Simulation summary

| Formula | Symmetry | Case | Method | Remark | Result |
|---|---|---|---|---|---|
| Sr2ScTaO6 | C2/m, monoclinic | - | r²SCANh | - | calculated max. energy gap near EF 4.820 eV; calculated energy of the lowest unoccupied state relative to the highest occupied state 4.820 eV |
| PtSnS | Pca21, orthorhombic | - | PBEsol | - | B0 133 GPa |
| Ti3Pt2NiGe3(100) surface | Imm2, orthorhombic | d_slab = 8.2 Å | r2SCAN | - | surface energy γ 2.17 J m-2 |
| Ta2Rh3Ni3 | Pmmm, orthorhombic | neutral nickel-on-rhodium antisite defect (site 1 of 3), simulation box of 32 atoms | PBEsol | - | DOS near EF (about ±0.4 eV) 0.498 states/eV per atom |
| MoN | P31c, trigonal | platinum substitutional on molybdenum (site 1 of 2), 1 out of 24 | r2SCAN | - | DOS near EF (about ±0.4 eV) 0.357 states/eV per atom |
| σ-Ni2P2O7 | P21/c, monoclinic | neutral nickel vacancy, 44-atom supercell, elemental reference states | PBEsol | not the ground state | E_form 2.29 eV |
| MgZnSiO4 | Pmc21, orthorhombic | silver substitutional on magnesium, 1 out of 4 | r2SCAN | - | substitution energy E_sub 6.90 eV |
| CaCu2O3(100) surface | Pmmn, orthorhombic | d_slab = 8.1 Å | r2SCAN | - | conduction band minimum below the vacuum level 3.84 eV |
| Sr2Mg4InGe3 | P-4m2, tetragonal | neutral magnesium-on-germanium antisite defect (4-fold site), simulation box of 30 atoms | HLE17 | - | DOS near EF (about ±0.4 eV) 0.255 states/eV per atom |
| Mg2PdAu4Zn | P4/mmm, tetragonal | indium substitutional on gold, 1 out of 16 | PET-OMAD-S (machine-learned potential) | - | substitution energy E_sub 0.36 eV |
| La2Ir2Pt2P3(100) surface | I-4m2, tetragonal | d_slab = 8.2 Å | SOGGA | - | DOS near EF (about ±0.2 eV) 0.539 states/eV per atom |
| Hf2TaNb3C6 | P-3m1, trigonal | - | vdW-DF3-opt2 | - | DOS near EF (about ±0.4 eV) 0.327 states/eV per atom |
| SrCu2O3 | Cmmm, orthorhombic | scandium substitutional on copper, 1 out of 12 | LDA | - | DOS near EF (about ±0.4 eV) 0.311 states/eV per atom |
| B3 ZnO | - | lead substitutional on zinc, doped with 3.7% lead | HSE06 | - | a 4.604 Å; doped-site bond distance d_avg, averaged over the 4 nearest neighbours 2.278 Å; ΔV/V (per-atom volumes) 2.264 % |
| YFeF6 | C2/m, monoclinic | - | HISS | doubtful | harmonic mean of the directional hole effective masses 3.355 m₀ |
| Cu2ZnZrSe4 | I-42m, tetragonal | - | MN15 | - | median energy of optical excitations 6.614 eV |
| beta-MnB4O7 | - | silicon substitutional on boron (site 1 of 2), 1 out of 16 | r2SCAN | - | total spin magnetic moment of the cell 19 Bohr magnetons; largest local magnetic moment (spin contribution) 4.376 Bohr magnetons |
| Ni2AuCuN | P4/mmm | - | TASK | - | DOS near EF (about ±0.4 eV) 0.528 states/eV per atom |
| Y2Zn2Al(100) surface | P4/mbm, tetragonal | d_slab = 13.8 Å | rMS-RPBEl | - | DOS near EF (about ±0.2 eV) 0.901 states/eV per atom |
| Ti8In | I4/mmm, tetragonal | - | r²SCAN+rVV10 | - | DOS near EF (about ±0.2 eV) 1.054 states/eV per atom |
| VNbO4(100) surface | Cmm2, orthorhombic | d_slab = 13.1 Å | GAM | - | total magnetic moment per atom 0.19 μ_B/atom |
| MnPdP | P4/nmm | (100) surface, 3.6 Å film | PBEsol+SOC | - | total magnetic moment per atom 1.21 μ_B/atom |
| NaRhS2 | P-3m1 | - | MACE-MPA-0 (machine-learned potential) | - | elastic stiffness constant C44 11.05 GPa; VRH Poisson's ratio 0.284; isotropic aggregate VP 4.237 km/s; transverse acoustic velocity vT in polycrystalline form 2.326 km/s; Debye temperature from elastic wave velocities 291.3 K |
| TlSe-type TlS(101) surface | - | d_slab = 5.1 Å | SCAN | - | valence band maximum below the vacuum level 5.17 eV |